Computed values

ordered Hf₀.₅Zr₀.₂₅Ti₀.₂₅Si (Pm, monoclinic) (-4.5% uniaxial deformation along [100]) was studied in r2SCAN, where its density of states within about 0.2 eV of the Fermi energy equals 0.227 states/eV per atom, its energy relative to the unstrained structure equals 32.04 meV per atom and its σ_uniaxial (tensile > 0) equals -13.71 GPa.

Within vdW-DF, ReVSe₃Te (Pm, monoclinic) (-1% biaxial strain parallel to (001)) is found to have a density of states within about 0.2 eV of the Fermi energy of 0.389 states/eV per atom.

the Mo-Ru compound MoRu (R3̄m, rhombohedral) was studied in PBEsol, where its density of states within about 0.2 eV of the Fermi energy equals 1.015 states/eV per atom and its average v_F equals 5.563 10⁵ m/s.

the iron cobalt platinum nitride FeCo₂PtN (P4/mmm, tetragonal) (+2% biaxial strain parallel to (001), zero out-of-plane strain) was studied in LDA, where its density of states within about 0.2 eV of the Fermi energy equals 0.995 states/eV per atom, its spin polarization around the Fermi energy equals -53.93 %, its largest atomic spin magnetic moment equals 2.393 μ_B, its energy relative to the unstrained structure equals 16.15 meV per atom and its mean in-plane stress (negative in compression) equals 12.02 GPa.